Calculations on ruthenium cluster (n = 3) on a bare TiN(111) substrate with an titanium-terminated surface (lowest-energy 2D structure, lying flat) with PBEsol (remark: includes a change of the slab's own moment; the slab's magnetism may be an artefact) yield a shortest Ru-Ru internuclear distance in the cluster of 2.94 Å, a d_min to surface Ti of 2.31 Å, a net Bader charge of the cluster of -2.89 e, a total Hirshfeld spin moment of the cluster of 0.0 Bohr magnetons and a binding energy of the cluster to the surface, relative to the free cluster in the same frozen geometry (positive if bound) of 18.55 eV. With r²SCAN+rVV10, we obtain for Ru_6/α-cristobalite SiO2(101) with 4.9 single Si–OH groups per nm² (lowest-energy 2D structure, lying flat) (remark: the program warned about an electronic state; the flat form isn't level) a shortest Ru-Ru internuclear distance in the cluster of 2.14 Å, a d_min to surface O of 2.15 Å, a net Bader charge of the cluster of 0.18 e, a total Hirshfeld spin moment of the cluster of 3.8 Bohr magnetons and a binding energy of the cluster to the surface, relative to the free cluster in the same frozen geometry (positive if bound) of 2.30 eV. Calculations on a supported Ru_5 cluster on bare c-TaN(100) with a distorted substrate (lowest-energy non-flat-lying structure) with PBEsol (remark: a soft, vacancy-free slab, unlike the real crystal) yield a shortest Ru-Ru internuclear distance in the cluster of 2.46 Å, a d_min to surface N of 2.00 Å, a net Bader charge of the cluster of -0.99 e, a total Hirshfeld spin moment of the cluster of 0.0 Bohr magnetons and a binding energy of the cluster to the surface, relative to the free cluster in the same frozen geometry (positive if bound) of 13.33 eV.